Calculated properties

Hf2V3Co (R-3m), at 5 GPa | r2SCAN | electronic density of states near the Fermi level (within about 0.2 eV): 0.648 states/eV per atom
monoclinic Pd7Al3 intermetallic (C2/m), -1.6% biaxial strain in the (010) plane | r2SCAN+SOC | electronic density of states near the Fermi level (within about 0.2 eV): 0.293 states/eV per atom